DFT results

When B2 N1 P1 (11-20) (P3m1) (8.7 Å thick film) is calculated with HSE06 hybrid DFT, the calculated VBM–CBM gap is 1.71 eV. When Au1 Pd1 Sn2 (11-20) (P-3m1) (8.3 Å thick film) is calculated with DFT-LDA, the calculated VBM–CBM gap is 0.00 eV. When Ge6 Nb1 Ta2 (0 0 1) (C222) (20.4 Å thick film) is calculated with r2SCAN meta-GGA, the calculated VBM–CBM gap is 0.00 eV. When a (010) film of YScInN3 (about 7 Å thick (on the ordered crystal's own axes)) is calculated with HSE06 hybrid DFT, the calculated VBM–CBM gap is 2.31 eV.